Calculations on the reaction Ga-O-H* + GaMe3 → Ga-O-GaMe2* + CH4 (next cycle's ligand exchange; following O-H* + GaMe3 → O-GaMe2* + CH4 and then O-GaMe2* + H2O → O-GaMe(OH)* + CH4 and then O-GaMe(OH)* + H2O → O-Ga(OH)2* + CH4; the grafted Ga is bonded to one O and one OH of the surface) on α-cristobalite SiO2(101) with 4.9 single silanols per nm² (1.63 nm² cell) with transition-state theory on RPBE//r²SCAN+rVV10 (remark: r2SCAN+rVV10 missed its lab check on barriers; a higher saddle may lie on the way; a lower path may exist; the starting surface has a lower form) yield a log10 of the rate of crossing the barrier in s⁻¹ (from the gas at 1 Torr, per free site, 100 °C) of -9.9, a log10 of the rate of crossing the barrier in s⁻¹ (from the gas at 1 Torr, per free site, 200 °C) of -7.6, a log10 of the rate of crossing the barrier in s⁻¹ (from the gas at 1 Torr, per free site, 300 °C) of -6.1 and a log10 of the rate of crossing the barrier in s⁻¹ (from the gas at 1 Torr, per free site, 400 °C) of -5.0.
Calculations on the ligand transfer F* + TiCl4 → Cl* + TiFCl3, which hands Cl to a top Zr atom (originally bonded to 6 F; already with 2 Cl in place of as many F) on ZrF4(100) in the β phase (cell area 1.54 nm²) with transition-state theory on RPBE//r²SCAN+rVV10 (remark: r2SCAN+rVV10 missed its lab check on barriers; a higher saddle may lie on the way; other bonds change too; the barrier may be largely the molecule's release from another site; the saddle may be that of another motion) yield a log10 of the rate of crossing the barrier in s⁻¹ (from the gas at 1 Torr, per free site, 150 °C) of -17.8, a log10 of the rate of crossing the barrier in s⁻¹ (from the gas at 1 Torr, per free site, 250 °C) of -14.5 and a log10 of the rate of crossing the barrier in s⁻¹ (from the gas at 1 Torr, per free site, 350 °C) of -12.1.
Calculations on the reaction Si2Cl6(g) → Si2Cl5* + Cl* (dissociative adsorption) at neighbouring atoms of two dimers in one row (bare Si and bare Si) on 2×1-reconstructed Si(001), otherwise H-terminated (surface supercell of 2.36 nm²) with transition-state theory on HSE06-D3(BJ)//r²SCAN+rVV10 (remark: r2SCAN+rVV10 missed its lab check on barriers) yield a log10 of the rate of crossing the barrier in s⁻¹ (from the gas at 1 Torr, per free site, 400 °C) of 3.8, a log10 of the rate of crossing the barrier in s⁻¹ (from the gas at 1 Torr, per free site, 600 °C) of 3.0, a log10 of the rate of crossing the barrier in s⁻¹ (from the gas at 1 Torr, per free site, 800 °C) of 2.5, a log10 of the rate of crossing the barrier in s⁻¹ (from the gas at 1 Torr, per free site, 1000 °C) of 2.3, a log10 of the rate constant of crossing the barrier in s⁻¹ (from the adsorbed state, 400 °C) of 10.6 and a log10 of the rate constant of crossing the barrier in s⁻¹ (from the adsorbed state, 600 °C) of 10.9.
With transition-state theory on r²SCAN+rVV10, we obtain for the etch step (*Ge)(*GeH)2GeH + CF2(g) → (*Ge)(*GeH)GeH-CF2-*GeH (CF2 inserting into the Ge-Ge chain bond) on Ge(110) with a single hydrogen atom chemisorbed on each first-layer germanium atom (in-plane cell area of 1.36 nm²) (remark: this method missed its lab check on barriers; a barrierless path may exist) a log10 of the rate of crossing the barrier in s⁻¹ (from the gas at 1 Torr, per free site, 25 °C) of -7.8, a log10 of the rate of crossing the barrier in s⁻¹ (from the gas at 1 Torr, per free site, 250 °C) of -3.8, a log10 of the rate of crossing the barrier in s⁻¹ (from the gas at 1 Torr, per free site, 600 °C) of -1.6, a log10 of the rate constant of crossing the barrier in s⁻¹ (from the adsorbed state, 25 °C) of 0.1 and a log10 of the rate constant of crossing the barrier in s⁻¹ (from the adsorbed state, 250 °C) of 4.7.